{"formula": "Ta2O5", "sg": "I41/amd, #141", "xc": "r²SCAN+rVV10", "formation energy per atom [eV/atom]": -3.1, "expt.": "Ta2O5 (phase not stated): formation enthalpy = -2027 kJ/mol"}
{"formula": "TiW2O7", "sg": "P-1, #2", "xc": "r²SCAN+U+rVV10", "remark": "the magnetic order is undecided", "largest local moment [μB]": 0.94, "saturation magnetisation μ_0M_s [T]": 0.21, "ferromagnetic stabilization energy relative to the lowest competing magnetic order [meV per magnetic atom]": 0.0}
{"formula": "FeScO3", "sg": "Pnma, #62", "xc": "r²SCAN", "K0 [GPa]": 197}
{"formula": "NiRh2Sb3", "sg": "P63/mmc, #194", "xc": "r²SCAN+rVV10", "V/N [Å3/atom]": 18}
{"formula": "Cs2CaTe2", "sg": "Ibam, #72", "xc": "HSE06", "calculated Eg (direct) [eV]": 3.36}
{"formula": "α-B2O3", "sg": "P3121, #152", "xc": "r²SCAN+rVV10", "magnetization M [μB per atom]": 0.0}
{"formula": "LiYVO4", "sg": "Pmc21, #26", "xc": "r²SCAN+U", "formation energy per atom [eV/atom]": -2.9}
{"formula": "Ga3AlO3", "sg": "C2/m", "xc": "r²SCAN", "mass density [g/cc]": 5.40, "decomposition energy (negative if stable) [meV per atom]": 60, "cohesive energy [eV/atom]": 4.83, "total density of states (TDOS) at EF [per eV per atom]": 0.10}
{"formula": "LaGa3O3", "sg": "Pc, #7", "xc": "r²SCAN", "mass density [g/cc]": 6.65, "decomposition energy (negative if stable) [meV per atom]": 70, "cohesive energy [eV/atom]": 5.04, "total density of states (TDOS) at EF [per eV per atom]": 0.09}
{"formula": "Ni2FeRuO6", "sg": "R3, #146", "xc": "r²SCAN+U", "K0 [GPa]": 200}
{"formula": "MoAgAsS", "sg": "R3m, #160", "xc": "r²SCAN+rVV10", "formation energy per atom [eV/atom]": -0.4}
{"formula": "Sc7Ni3P3S5", "sg": "R3m, #160", "xc": "r²SCAN", "formation energy per atom [eV/atom]": -1.6}